Pt2RuSc3 in P-3m1, (10-10) face, thickness t = 7.9 Å / r²SCAN / nearest-neighbor distance averaged over all atoms 2.679 Å / geometric slab thickness excluding atomic radii 6.532 Å / shortest interatomic contact 2.604 Å
Ga9Hf2Mg in P4/mmm, Zr atom occupying a Hf lattice site, 1 in every 8 substituted / r²SCAN / density of states within about 0.4 eV of the Fermi energy 0.366 states/eV per atom
AgBaSF in P4/nmm, (100) face, thickness t = 16.8 Å / GGA-PBEsol / conduction band minimum below the vacuum level 2.62 eV
strontium hexafluorogermanate in Fm-3m, (110) face, thickness t = 5.9 Å / r2SCAN+SOC / calculated Eg^dir 6.436 eV
FeYF6 in C2/m, two-dimensional (2D) nanosheet, 2L / r2SCAN+rVV10 / ionisation energy 9.01 eV
vanadium digermanide in I4/mmm / LDA / density of states within about 0.4 eV of the Fermi energy 0.493 states/eV per atom
ZrTa3Ga2 in Fmm2 / PET-OMAD-S (machine-learned potential) / incompressibility 157 GPa
YRu2CP in C2/c, Sr substituting for Y, 1 in 6 / BEEF-vdW / density of states within about 0.4 eV of the Fermi energy 0.400 states/eV per atom
Pt2ScLaGe2 in P-3m1 / GGA-PBEsol / lowest optical phonon frequency at Γ (imaginary shown as negative) 55.37 cm-1
ZrMgK2Se3S in Pm / GGA-PBEsol / me* 0.53 m₀
scheelite-type barium tungstate in I41/a, Cu atom occupying a W lattice site, 1 in every 4 substituted / r2SCAN+rVV10 / net spin magnetization integrated over the cell 5 Bohr magnetons / max. atomic spin moment ms 1.109 Bohr magnetons
CaAu2GeS4 in I222 / r²SCAN / directionally averaged hole effective mass (harmonic mean) 0.595 m₀
Au2GdSi2 in P4/nmm, neutral Si antisite on the Au site (4-fold site), 30 atoms per supercell / r²SCAN / density of states within about 0.4 eV of the Fermi energy 0.280 states/eV per atom / spin polarization ratio near the Fermi energy -7.19 % / net spin magnetization integrated over the cell 42.39 Bohr magnetons / max. atomic spin moment ms 6.802 Bohr magnetons
bcc gold, (311) face, thickness t = 6.4 Å / GGA-PBEsol / density of states within about 0.2 eV of the Fermi energy 0.311 states/eV per atom
Hf4SSe5Te2 in P3m1, neutral Hf vacancy (site 2 of 4), 36 atoms per supercell / HSE06+D3(BJ) / density of states within about 0.4 eV of the Fermi energy 0.077 states/eV per atom
Ag4In5 in C2/m, Ga substituting for In (10-fold site), 1 in 15 / HISS / density of states within about 0.4 eV of the Fermi energy 0.249 states/eV per atom